Computed values

non-crystalline Ga-Zn oxide of metal composition Ga:Zn = 5:1, Ga atom (neighbours O at 1.80, 1.81, 1.84 and 1.89 Å; nearest metal Ga at 3.13 Å; 2.36 Å from the defect) at interstitial H (charge +1; as a hydroxyl; nearest metals Ga at 2.4 Å, Zn at 2.5 Å, Zn at 2.5 Å, Ga at 2.6 Å and Ga at 2.8 Å)
functional: DFT-r2SCAN
remark: such values missed their lab check; a learned potential made the glass
⁷¹Ga quadrupole coupling constant (C_Q): 17.2 MHz
quadrupolar asymmetry parameter η_Q: 0.45

amorphous In-Ga-Zn-O (In:Ga:Zn = 1:4:1), Ga atom (bonded to 4 O; 3.86 Å from the defect) at interstitial H (charge -1; as a hydroxyl; nearest metals Ga at 2.4 Å, Ga at 2.5 Å, Ga at 2.6 Å, Ga at 3.0 Å and In at 3.1 Å)
functional: LAK on r²SCAN geometries
remark: such values missed their lab check; a learned potential made the glass; metals trap two of the electrons, and in HSE06 such forms are almost never as stable as charge +1
⁷¹Ga quadrupole coupling constant (C_Q): 6.7 MHz

amorphous In-Ga-Zn-O (In:Ga:Zn = 2:3:1), Ga atom (bonded to 4 O; 2.57 Å from the defect) at interstitial H (charge -1; as a hydroxyl; nearest metals Ga at 2.6 Å, Ga at 2.6 Å, Ga at 2.8 Å, Ga at 3.4 Å and Zn at 3.4 Å)
functional: HSE06 on r²SCAN geometries
remark: such values missed their lab check; a learned potential made the glass; it may ionize in a larger cell; metals trap two of the electrons, and in HSE06 such forms are almost never as stable as charge +1
⁷¹Ga quadrupole coupling constant (C_Q): -12.7 MHz

non-crystalline In-Ga oxide of metal composition In:Ga = 1:2, Ga atom (with a share of the trapped electrons; neighbours O at 1.89, 1.91 and 2.04 Å; nearest metal In at 2.59 Å; 2.1 Å from the defect) at an O vacancy (charge 0; the missing O was bonded to 3 In and 1 Ga; nearest metals In at 1.7 Å, Ga at 2.1 Å, In at 2.3 Å, In at 2.4 Å and Ga at 3.0 Å)
functional: LAK on r²SCAN geometries
remark: such values missed their lab check; a learned potential made the glass; the sign means little, as η is near 1
⁷¹Ga quadrupole coupling constant (C_Q): -24.7 MHz
quadrupolar asymmetry parameter η_Q: 0.88

non-crystalline In-Ga oxide of metal composition In:Ga = 1:5, Ga atom (bonded to 5 O; 1.99 Å from the defect) at an O vacancy (charge +2; the missing O was bonded to 3 Ga; nearest metals Ga at 1.9 Å, Ga at 1.9 Å, Ga at 2.0 Å, Ga at 3.5 Å and Ga at 3.6 Å)
functional: DFT-r2SCAN
remark: such values missed their lab check; a learned potential made the glass
⁷¹Ga quadrupole coupling constant (C_Q): 18.0 MHz
quadrupolar asymmetry parameter η_Q: 0.29

non-crystalline Ga₂O₃, Ga atom (with a share of the trapped electrons; neighbours O at 1.86, 1.87, 2.03 and 2.28 Å; nearest metal Ga at 2.40 Å; 3.0 Å from the defect) at interstitial H (charge -1; as a hydroxyl; nearest metals Ga at 2.3 Å, Ga at 2.3 Å, Ga at 2.4 Å, Ga at 2.5 Å and Ga at 2.9 Å)
functional: LAK on r²SCAN geometries
remark: such values missed their lab check; a learned potential made the glass; metals trap two of the electrons; includes a lasting rearrangement of the glass; the sign means little, as η is near 1
⁷¹Ga quadrupole coupling constant (C_Q): 29.4 MHz
quadrupolar asymmetry parameter η_Q: 0.92

non-crystalline In-Ga oxide of metal composition In:Ga = 1:1, Ga atom (bonded to 4 O; 3.77 Å from the defect) at an O vacancy (charge 0; the missing O was bonded to 1 In and 2 Ga; nearest metals In at 1.3 Å, Ga at 1.6 Å, In at 3.5 Å, Ga at 3.5 Å and Ga at 3.5 Å)
functional: DFT-r2SCAN
remark: such values missed their lab check; a learned potential made the glass; includes a lasting rearrangement of the glass
⁷¹Ga quadrupole coupling constant (C_Q): 9.5 MHz
quadrupolar asymmetry parameter η_Q: 0.75

amorphous Ga-Zn oxide (Ga:Zn = 2:1), Ga atom (bonded to 4 O at 1.83 to 1.89 Å) (the lower in coupling of 2 such), defect-free, quenched sample 6
functional: LAK on r²SCAN geometries
remark: such values missed their lab check; a learned potential made the glass
⁷¹Ga quadrupole coupling constant (C_Q): 9.3 MHz

non-crystalline Ga-Zn oxide of metal composition Ga:Zn = 1:2, Ga atom (bonded to 4 O; 3.97 Å from the defect) at an O vacancy (charge 0; the missing O was bonded to 1 Ga and 2 Zn; nearest metals Zn at 1.3 Å, Ga at 1.6 Å, Zn at 2.2 Å, Zn at 3.4 Å and Ga at 3.4 Å)
functional: DFT-r2SCAN
remark: such values missed their lab check; a learned potential made the glass
⁷¹Ga quadrupole coupling constant (C_Q): 11.4 MHz
quadrupolar asymmetry parameter η_Q: 0.42

non-crystalline Ga-Zn oxide of metal composition Ga:Zn = 1:1, Ga atom (bonded to 4 O; 3.29 Å from the defect) at interstitial H (charge -1; as H on metal; nearest metals Zn at 1.6 Å, Zn at 2.2 Å, Zn at 2.4 Å, Zn at 2.8 Å and Ga at 2.8 Å)
functional: DFT-r2SCAN
remark: such values missed their lab check; a learned potential made the glass; usually not the lowest form at this charge; includes a lasting rearrangement of the glass
⁷¹Ga quadrupole coupling constant (C_Q): -16.9 MHz
quadrupolar asymmetry parameter η_Q: 0.45

low-density a-InGaZnO₄ (ρ = 5.24 g/cm³), Ga atom (bonded to 4 O; 3.85 Å from the defect) at interstitial H (charge +1; as a hydroxyl; nearest metals Ga at 2.4 Å, In at 2.6 Å, Zn at 2.7 Å, Ga at 2.9 Å and Zn at 3.4 Å)
functional: LAK on r²SCAN geometries
remark: such values missed their lab check; a learned potential made the glass
⁷¹Ga quadrupole coupling constant (C_Q): 14.2 MHz

amorphous In-Ga-Zn oxide (In:Ga:Zn = 3:1:1), Ga atom (with a share of the trapped electrons; neighbours O at 1.88, 1.89 and 2.01 Å; nearest metal In at 2.80 Å; 1.45 Å from the defect) at an O vacancy (charge 0; the missing O was bonded to 2 In, 1 Ga and 1 Zn; nearest metals Ga at 1.4 Å, In at 2.0 Å, In at 2.2 Å, Zn at 2.6 Å and Ga at 3.2 Å)
functional: DFT-r2SCAN
remark: such values missed their lab check; a learned potential made the glass; it may ionize in a larger cell
⁷¹Ga quadrupole coupling constant (C_Q): 21.7 MHz
quadrupolar asymmetry parameter η_Q: 0.76

non-crystalline In-Ga oxide of metal composition In:Ga = 3:1, Ga atom (bonded to 5 O; to 4 O without the defect; 3.78 Å from the defect) at an O vacancy holding one H (charge +1; as H on metal; the missing O was bonded to 3 In and 1 Ga; nearest metals In at 2.0 Å, In at 2.4 Å, Ga at 2.5 Å, In at 2.6 Å and In at 2.8 Å)
functional: LAK on r²SCAN geometries
remark: such values missed their lab check; a learned potential made the glass; includes a lasting rearrangement of the glass
⁷¹Ga quadrupole coupling constant (C_Q): 21.3 MHz